Simulation summary

* HfSiO4 (P21/c), (001) surface, 5.0 Å film: PBEsol electron affinity (EA) 2.77 eV
* BiSb₃Te₆, ultrathin sheet: HSE06 electron affinity (EA) 4.19 eV
* chalcopyrite CuInS₂, (110) surface, film 3.9 angstroms in thickness: PBEsol electron affinity (EA) 4.02 eV [lab value: CuInS2 (chalcopyrite, I-42d): electron affinity = 4.04 eV]
* beta-Si3N4 (P63/m), (0001) surface, 5.9 Å film: HSE06 electron affinity (EA) 3.50 eV [lab value: Si3N4 (amorphous): electron affinity = 2.1 eV]
* HfS₂Se₂Ti (P2/m, #10), ultrathin sheet, 1-layer slab: r²SCAN+D3(BJ) electron affinity (EA) 5.59 eV
* Br₃Sb (R3̄, #148), ultrathin sheet, 2-layer slab: r²SCAN+D3(BJ) electron affinity (EA) 3.86 eV
* Cs2BrI (P4/mmm), (110) surface, 9.3 Å film: PBEsol electron affinity (EA) 1.45 eV
* 1T-HfSe₂, ultrathin sheet, 2-layer slab: LDA electron affinity (EA) 5.20 eV
* zinc-blende CSn (F4̄3m, #216), (110) surface, H-terminated 7.1 Å slab: r2SCAN electron affinity (EA) 2.28 eV
* Bi3SbTe6, sheet: HSE06 electron affinity (EA) 4.41 eV
* N₂Na₃O₆P (Imm2, #44), (010) surface, film 5.2 angstroms in thickness: r2SCAN electron affinity (EA) 2.45 eV
* Pb₅S₂Se₂Te (I4mm, #107), (100) surface, film 4.3 angstroms in thickness: PBEsol electron affinity (EA) 3.34 eV
* AlGa₃SSeTe₂, ultrathin sheet: PBEsol+D3 (remark: doubtful) electron affinity (EA) 4.12 eV
* BiIn, slab model of the (110) surface, thickness ≈ 10 Å, As substituted for the outermost Bi: r2SCAN electron affinity (EA) 4.50 eV
* α-OSn (P4/nmm, #129), ultrathin sheet, 1-layer slab: LDA electron affinity (EA) 2.49 eV [lab value: OSn (P4/nmm): electron affinity = 3.8 eV (printed film about 4 nm thick, UPS)]
* GaInSeTe (R3m, #160), ultrathin sheet, 3-layer slab: SCAN (remark: doubtful) electron affinity (EA) 5.06 eV